Simulation summary

Within r2SCAN meta-GGA, Ca2Pt2AlSn3 [Cm] is found to have an elastic stiffness constant C46 of -0.4 GPa. IrO3 [R-3c] was studied in r2SCAN meta-GGA, where its elastic stiffness constant C11 equals 267 GPa, its elastic stiffness constant C12 equals 16.3 GPa, its elastic stiffness constant C13 equals 94.7 GPa, its elastic stiffness constant C33 equals 243 GPa, its elastic stiffness constant C44 equals 132 GPa and its elastic stiffness constant C14 equals -62.0 GPa. YAuTe2 [Amm2, #38] was studied in r2SCAN+rVV10, where its elastic stiffness constant C11 equals 134 GPa, its elastic stiffness constant C12 equals 65.9 GPa, its elastic stiffness constant C13 equals 33.7 GPa, its elastic stiffness constant C22 equals 144 GPa, its elastic stiffness constant C23 equals 36.7 GPa and its elastic stiffness constant C33 equals 68.0 GPa. ScCrV2O6 [P1] was studied in r2SCAN+U, where its elastic stiffness constant C45 equals -3.8 GPa, its elastic stiffness constant C46 equals 2.5 GPa and its elastic stiffness constant C56 equals 2.4 GPa. Within r2SCAN meta-GGA, BaSrSi4 [C222_1, #20] is found to have an elastic stiffness constant C11 of 112 GPa, an elastic stiffness constant C12 of 18.8 GPa, an elastic stiffness constant C13 of 46.0 GPa, an elastic stiffness constant C22 of 127 GPa, an elastic stiffness constant C23 of 40.6 GPa and an elastic stiffness constant C33 of 92.8 GPa. TbAg2Si2 [I4/mmm, #139] was studied in r2SCAN meta-GGA, where its elastic stiffness constant C11 equals 174 GPa, its elastic stiffness constant C12 equals 66.8 GPa, its elastic stiffness constant C13 equals 76.0 GPa, its elastic stiffness constant C33 equals 183 GPa, its elastic stiffness constant C44 equals 72.1 GPa and its elastic stiffness constant C66 equals 55.0 GPa. HgAs2 [C2/m] was studied in r2SCAN+rVV10 (remark: elastically unstable), where its elastic stiffness constant C44 equals -2.7 GPa, its elastic stiffness constant C55 equals 9.3 GPa, its elastic stiffness constant C66 equals 7.4 GPa, its elastic stiffness constant C15 equals 3.2 GPa, its elastic stiffness constant C25 equals 2.5 GPa and its elastic stiffness constant C35 equals 2.2 GPa. inverse spinel MgFe2O4 [Imma, #74] was studied in r2SCAN+U, where its elastic stiffness constant C11 equals 309 GPa, its elastic stiffness constant C12 equals 105 GPa, its elastic stiffness constant C13 equals 138 GPa, its elastic stiffness constant C22 equals 300 GPa, its elastic stiffness constant C23 equals 146 GPa and its elastic stiffness constant C33 equals 269 GPa. Within r2SCAN+U, RbVOF3 [Pbam, #55] is found to have an elastic stiffness constant C44 of 21.4 GPa, an elastic stiffness constant C55 of 18.9 GPa and an elastic stiffness constant C66 of 11.8 GPa. BaV8O16 [P-1, #2] was studied in r2SCAN+U, where its elastic stiffness constant C44 equals 21.4 GPa, its elastic stiffness constant C55 equals 75.8 GPa, its elastic stiffness constant C66 equals 88.4 GPa, its elastic stiffness constant C14 equals -10.1 GPa, its elastic stiffness constant C15 equals 2.3 GPa and its elastic stiffness constant C16 equals 0.6 GPa. CrCo3P4 [Pm, #6] was studied in r2SCAN meta-GGA, where its elastic stiffness constant C46 equals -6.1 GPa. Mg3InGa2 [P4/mmm, #123] was studied in r2SCAN meta-GGA, where its elastic stiffness constant C11 equals 81.2 GPa, its elastic stiffness constant C12 equals 29.4 GPa, its elastic stiffness constant C13 equals 39.3 GPa, its elastic stiffness constant C33 equals 83.1 GPa, its elastic stiffness constant C44 equals 17.8 GPa and its elastic stiffness constant C66 equals 28.0 GPa. Within r2SCAN meta-GGA, La3RhPd2In2Sn [Amm2, #38] is found to have an elastic stiffness constant C44 of 27.6 GPa, an elastic stiffness constant C55 of 33.4 GPa and an elastic stiffness constant C66 of 38.6 GPa. SrGaSn3 [C2/m] was studied in r2SCAN meta-GGA, where its elastic stiffness constant C46 equals -10.2 GPa. FeRh5 [Cmmm] was studied in r2SCAN meta-GGA, where its elastic stiffness constant C11 equals 378 GPa, its elastic stiffness constant C12 equals 191 GPa, its elastic stiffness constant C13 equals 200 GPa, its elastic stiffness constant C22 equals 374 GPa, its elastic stiffness constant C23 equals 191 GPa and its elastic stiffness constant C33 equals 379 GPa. Within r2SCAN meta-GGA, BaRuO4F [P-1, #2] is found to have an elastic stiffness constant C24 of 6.2 GPa, an elastic stiffness constant C25 of 2.2 GPa, an elastic stiffness constant C26 of -0.2 GPa, an elastic stiffness constant C34 of 0.6 GPa, an elastic stiffness constant C35 of -4.2 GPa and an elastic stiffness constant C36 of 3.6 GPa.